Task: estimate the PET-MAD-S 1.6 (machine-learned potential) result for Ag2Ir5 (space group I4/mmm).
Answer: bulk modulus 193 GPa

Q: What does PET-MAD-S 1.6 (machine-learned potential) give for AuCu2VSe4 (space group P-42m)?
A: The bulk modulus is 36 GPa.

Q: What does DFT-PBEsol give for SrNiAgZn2 (space group Cmcm)?
A: The bulk modulus is 69 GPa.

Task: estimate the MACE-MPA-0 (machine-learned potential) result for Ca3Al4Ga2 (space group P-62m).
Answer: bulk modulus 48 GPa

Task: estimate the DFT-PBEsol result for Cu3SbTe3S (space group R3m).
Answer: bulk modulus 61 GPa

Q: What does DFT-r2SCAN give for GaBN2 (space group Cm)?
A: The bulk modulus is 261 GPa.

Task: estimate the PET-MAD-S 1.6 (machine-learned potential) result for TiSnSe4 (space group P2221).
Answer: bulk modulus 14 GPa

Q: What does PET-OMat-S (machine-learned potential) give for NbNiGe (space group I4/mmm)?
A: The bulk modulus is 178 GPa.

Q: What does optPBE-vdW give for Li3Nb2VCo3Al3 (space group Imm2)?
A: The bulk modulus is 139 GPa.

Q: What does DFT-HSE06 give for ZnSiS3 (space group R-3)?
A: The bulk modulus is 36 GPa.

Q: What does DFT-PBEsol give for Ta2NbCN2 (space group Pm)?
A: The bulk modulus is 303 GPa.

Q: What does DFT-PBEsol give for Al5PAsSb3 (space group R3m)?
A: The bulk modulus is 61 GPa.